DFT results

crystal	symmetry	system	method	result
LuMoGe	P-62m	-	r2SCAN	formation energy -0.40 eV/atom
V5Pd2Au4 intermetallic	I4/mmm	-	r2SCAN	formation energy -0.13 eV/atom
chromium tungsten oxide CrWO4	Cmmm	-	r2SCAN+U	formation energy -2.26 eV/atom
GeO5Ru2	P21/c	-	r2SCAN	largest atomic moment 0.91 μB; magnetisation 0.00 T
indium aluminum oxide InAlO3	Pnma	-	HSE06	formation energy -2.33 eV/atom
Co15Ni2Pd intermetallic	P-31m	(2-1-12) facet	r2SCAN	surface energy 2.18 J/m2
potassium copper hafnium sulfide KCuHfS3	Cmcm	(011) facet	r2SCAN	surface energy 0.49 J/m2
Ruddlesden–Popper F2Fe2O5Sr3	-	-	r2SCAN	bulk modulus 117 GPa
V3AlBi	R3m	no spin	r2SCAN+rVV10	density 7.17 g/cm³; cohesive energy 4.30 eV/atom; states at Fermi level 0.606 per eV per atom
manganese cobalt hydride Mn3CoH	P4/mmm	-	r2SCAN	formation energy -0.01 eV/atom
barium ruthenium phosphide Ba3RuP3	P1	-	r2SCAN	volume 28.2 Å³/atom
manganese nickel silicide Mn2Ni3Si3	P21/m	no spin	r2SCAN	density 6.91 g/cm³; cohesive energy 4.55 eV/atom; states at Fermi level 0.692 per eV per atom
manganese aluminum arsenide Mn3AlAs3	P42/mnm	-	r2SCAN+rVV10	largest atomic moment 3.93 μB; magnetisation 0.00 T; lead of parallel spins over the best other order -387.9 meV per magnetic atom
bismuth technetium oxide Bi2TcO5	P4/ncc	-	r2SCAN+rVV10	largest atomic moment 1.25 μB; magnetisation 0.00 T; lead of parallel spins over the best other order -358 meV per magnetic atom
FRe3Se4	P-1	-	r2SCAN+rVV10	bulk modulus 41 GPa
MnCu4Sn	F-43m	double counting: fixed, bands: r2scan, kelvin: 600	r2SCAN+DMFT at 600 K with a fixed double counting, paramagnetic	paramagnet's gap by DMFT 0.0 eV; paramagnet's largest lasting local moment along one axis by DMFT 3.78 μB; largest instantaneous local moment along one axis by DMFT 3.88 μB
AlHfVO6	Pna21	-	PET-MAD, harmonic, on a structure that the potential relaxed and DFT didn't	lowest optical phonon at Γ (negative if imaginary) by a learned potential 91 cm⁻¹; highest phonon at Γ without the LO shift by a learned potential 916 cm⁻¹; lowest phonon among the waves that double the cell (negative if imaginary) by a learned potential 58 cm⁻¹; most imaginary phonon (negative, or 0 if there is none) by a learned potential 0 cm⁻¹; top of the phonon spectrum by a learned potential 918 cm⁻¹; mean phonon frequency by a learned potential 424 cm⁻¹
Rh2Al2Bi intermetallic	P3m1	-	r2SCAN+rVV10	net magnetic moment 0.00 μB/atom
BaCdFP(10-10)	P63mc	-	r2SCAN	ionization energy 3.72 eV
Li5BiO	P21/c	-	r2SCAN	formation energy -1.13 eV/atom
bismuth nickel aluminum oxide BiNi2AlO6	Pnma	-	r2SCAN+U+rVV10	largest atomic moment 1.67 μB; magnetisation 0.00 T; lead of parallel spins over the best other order -16 meV per magnetic atom
F2NTa	P21	-	r2SCAN+rVV10	formation energy -2.62 eV/atom
hexagonal iron germanide	-	-	r2SCAN	density 7.27 g/cm³; energy above competing phases 58 meV/atom; cohesive energy 4.26 eV/atom; states at Fermi level 0.64 per eV per atom
tin niobium telluride Sn2NbTe6	P2/m	-	r2SCAN+rVV10	density 6.40 g/cm³; energy above competing phases 102 meV/atom; cohesive energy 3.43 eV/atom; states at Fermi level 0.40 per eV per atom
CO2Si2	R3m	-	r2SCAN+rVV10	density 3.42 g/cm³; energy above competing phases 421 meV/atom; cohesive energy 6.15 eV/atom
CaTiO2	R-3m	u: 6.5, double counting: following, bands: r2scan, kelvin: 600	r2SCAN+DMFT at 600 K with U = 6.5 eV	magnetic ions' share of the states at the poorer edge of the gap by DMFT, taken as 0 if there is no gap or a wide band sets it 86 %
copper cobalt oxide CuCoO2	R-3m	-	r2SCAN+U	net magnetic moment 0.00 μB/atom
cesium lithium magnesium hydride CsLiMgH4	P63	-	r2SCAN	volume 18.8 Å³/atom
lutetium silver bromide LuAg3Br6	R-3m	-	r2SCAN+rVV10	computed band gap 1.95 eV
tungsten silicide W4Si3	P4/nmm	-	r2SCAN	net magnetic moment 0.00 μB/atom
CuHg3AlO5	P-1	-	r2SCAN+rVV10	largest atomic moment 0.61 μB; magnetisation 0.00 T; lead of parallel spins over the best other order -26 meV per magnetic atom
B28C3	P1	-	r2SCAN, harmonic	lowest optical phonon at Γ (negative if imaginary) by r2SCAN 267 cm⁻¹; highest phonon at Γ without the LO shift by r2SCAN 1596 cm⁻¹; lowest phonon among the waves that double the cell (negative if imaginary) by r2SCAN 186 cm⁻¹; most imaginary phonon (negative, or 0 if there is none) by r2SCAN 0 cm⁻¹; top of the phonon spectrum by r2SCAN 1609 cm⁻¹; mean phonon frequency by r2SCAN 718 cm⁻¹